{"compound": "Sc7Ge2Te2(010) surface", "space_group": "Imm2", "system": "13.7 Å thin film", "method": "optB88-vdW", "remark": "doubtful: it includes the strain energy of another functional's geometry", "E_surf [J m-2]": 1.53}
{"compound": "Al2NP(010) surface", "space_group": "Cm", "system": "6.9 Å thin film", "method": "HISS", "remark": "doubtful: it includes the strain energy of another functional's geometry", "E_surf [J m-2]": 1.03}
{"compound": "YPdBC", "space_group": "P4/nmm", "system": "(100) surface, 7.4 Å film", "method": "PET-MAD-S 1.6 (machine-learned potential)", "E_surf [J m-2]": 1.81}
{"compound": "TiCrAs(10-10) surface", "space_group": "P-62m", "system": "11.4 Å thin film", "method": "CHGNet 0.3.0 (machine-learned potential)", "E_surf [J m-2]": 1.06}
{"compound": "MnZnF4(010) surface", "space_group": "P2_1/c", "system": "4.8 Å thin film", "method": "LDA+U", "remark": "not the ground state; doubtful: it includes the strain energy of another functional's geometry", "E_surf [J m-2]": 0.89}
{"compound": "LiCdInSe3(010) surface", "space_group": "Cm", "system": "10.5 Å thin film", "method": "r²SCAN+SOC", "remark": "doubtful: it includes the strain energy of another functional's geometry", "E_surf [J m-2]": 0.40}
{"compound": "HgC4N2H4Br2(100) surface", "space_group": "C2/m", "system": "6.0 Å thin film", "method": "r²SCAN", "E_surf [J m-2]": 0.06}
{"compound": "ordered ZnS0.5Te0.5(11-20) surface", "space_group": "R3m", "system": "6.1 Å thin film", "method": "PBEsol", "E_surf [J m-2]": 0.34}
{"compound": "CoNi3Cu4", "space_group": "R3m", "system": "(11-20) surface, 4.9 Å film", "method": "PBEsol", "E_surf [J m-2]": 2.38}
{"compound": "HfH2Se2(010) surface", "space_group": "C2/m", "system": "11.4 Å thin film", "method": "HSE06", "E_surf [J m-2]": 0.43}
{"compound": "ordered AlAs0.5Sb0.5(11-20) surface", "space_group": "P3m1", "system": "8.3 Å thin film", "method": "HSE06", "E_surf [J m-2]": 0.55}
{"compound": "TiRh5Ga4", "space_group": "P4/mmm", "system": "(110) surface, 6.2 Å film", "method": "r²SCAN+SOC", "remark": "doubtful: it includes the strain energy of another functional's geometry", "E_surf [J m-2]": 1.61}
{"compound": "Po(0001) surface", "space_group": "R-3m", "system": "12.6 Å thin film", "method": "HSE06", "remark": "doubtful: it includes the strain energy of another functional's geometry", "E_surf [J m-2]": 0.52}
{"compound": "CdSnO3", "space_group": "R3c", "system": "(11-20) surface, 5.5 Å film", "method": "HISS+SOC", "remark": "doubtful: it includes the strain energy of another functional's geometry", "E_surf [J m-2]": 1.18}
{"compound": "TaMnPt2(100) surface", "space_group": "I4/mmm", "system": "7.7 Å thin film", "method": "BEEF-vdW", "remark": "doubtful: it includes the strain energy of another functional's geometry", "E_surf [J m-2]": 2.27}
{"compound": "NbNi2", "space_group": "P63/mmc", "system": "(10-10) surface, 12.3 Å film", "method": "SevenNet-0 (machine-learned potential)", "E_surf [J m-2]": 1.78}